Calculated properties

Formula	Symmetry	System	Method	Remark	Result
gas-phase reaction TaCl4(NiPr2) → TaCl4 + NiPr2	-	-	a collision-limit estimate on ωB97M(2)//PBE0-D3(BJ)	not checked against measurements	log10 of an upper bound on the high-pressure rate constant in s⁻¹ (200 °C) -15.3; log10 of an upper bound on the high-pressure rate constant in s⁻¹ (300 °C) -9.2; log10 of an upper bound on the high-pressure rate constant in s⁻¹ (400 °C) -4.8
unimolecular decomposition of (CF3)2C=CH2 to (CF3)2CCH + H in the gas phase	-	parent molecule: hexafluoroisobutene	B2GP-PLYP-D3(BJ)//ωB97X-D3(BJ)	not checked against measurements	bond dissociation energy at 0 K 4.81 eV
wurtzite Al0.75Sc0.25N with Gd on 8.33% of the cation sites	-	stress-free, one quasi-random Al32Sc12Gd4N48 cell, uniform polarization reversal through the layered hexagonal structure	GGA-PBEsol	the same calculation in r2SCAN+rVV10 missed its lab check; real films switch at far lower fields	intrinsic coercive field from the path's steepest slope (forward) 13.9 MV/cm; intrinsic coercive field from the path's steepest slope (backward) 13.0 MV/cm
Al in place of Hf paired with a vacancy of O at the 180° domain wall on (100) in polar orthorhombic (Pca21) HfO2	-	with the tetragonal pattern reversed and the polar layers in register, charge +1, defect at (0, 0, 0) and (-0.25, -0.25, 0.25) of the non-polar parent's cell, 3-fold O site, one defect per 51 Å² of wall, wall moving with oxygen crossing the cation plane	PBEsol on r²SCAN+rVV10 geometries	not checked against measurements	barrier for the same area of wall without the defect 0.103 eV
ZrAl	Cmcm	Al on Zr's site paired with one Zr vacancy	r2SCAN meta-GGA	not checked against measurements; its lowest form is Al vacancy plus 2 × Al on Zr's site; uses lower magnetic states in which it wasn't relaxed	migration volume (along a) 8.3 Å³; Vineyard attempt frequency (along a) 4.5 THz; magnitude of the saddle's imaginary frequency (along a) 1.9 THz
amorphous In-Ga-Zn oxide (In:Ga:Zn = 1:2:1)	-	O atom (bonded to 2 In and 2 Ga; 3.27 Å from the defect) at an O vacancy (charge 0; the missing O was bonded to 1 In, 2 Ga and 1 Zn; nearest metals In at 1.4 Å, Ga at 1.8 Å, Zn at 2.5 Å, Ga at 2.5 Å and Ga at 3.5 Å)	HSE06 on r²SCAN geometries	such values missed their lab check; a learned potential made the glass	quadrupole coupling C_Q of ¹⁷O -2.60 MHz
(111) face of silicon whose topmost atoms each carry a single hydrogen atom	-	surface Si atom (bonded to 3 Si, and to O of the adsorbate; 0.6 Å below the adsorbate-free surface's top heavy atom) beside reacted N2O (split into N2 (with no bond to the surface) and O (on Si)), areal coverage of 0.87 per square nanometer	r²SCAN on r²SCAN+rVV10 geometries	other products may be lower	Bader charge of Si (ground state) 0.76 e; Bader charge of Si (with the core hole, counting its charge) -0.34 e
the gas-phase dissociative electron attachment e⁻ + Ge(OH)(dmamp) → Ge(OH)⁻ + dmamp	-	dmamp: 1-dimethylamino-2-methyl-2-propoxo	r²SCAN-D4//ωB97X-D3(BJ)	not checked against measurements	thermochemical threshold energy at 0 K 3.43 eV
hydroxylated monoclinic ZrO2 (-111) surface with a bridging OH density of 4.5 nm⁻²	-	reaction O-H* + Ru(tmm)(CO)3 → O-Ru(CO)3(tmm·H)* (Ru(tmm)(CO)3 = tricarbonyl(trimethylenemethane)ruthenium) at a full inhibitor layer of (dimethylamino)trimethylsilane (bound by SiMe3(NMe2) + H* → SiC3H9* + C2H7N; 3.0 per nm²), surface cell area 1.33 nm², p = 10 Pa	transition-state theory on r²SCAN+rVV10	not checked against measurements; from a constrained structure, not a true saddle; the final products' energy is unknown; with estimated vibrations	log10 of the net rate per site in s⁻¹, ignoring competing reactions (150 °C) -45.8; log10 of the net rate per site in s⁻¹, ignoring competing reactions (250 °C) -37.1; log10 of the net rate per site in s⁻¹, ignoring competing reactions (350 °C) -31.2
rearranged form of amorphous SiO2 with OH, after replacing 4.1 OH per nm² by F	-	removal of one surface atom as SiF4(g), 1.45 nm² cell	rev-vdW-DF2//r²SCAN+rVV10	not checked against measurements; a rebuilt layer, which a real surface needn't reach; an upper bound; one patch of a glass that a learned potential made	removal energy (at the easiest site found, with any ligands taken from the surface) 7.97 eV
an extra K atom in hydrogenated amorphous carbon (a-C:H) with 36% H	-	Fermi level at mid-gap	r2SCAN meta-GGA	not checked against measurements; the glass is a bond-switching model	most stable charge state 1 e
Mo	Im-3m	-	r2SCAN meta-GGA	not checked against measurements	bulk ballistic conductance per area at 300 K (along [110]) 1.15 ×10¹⁵ S/m²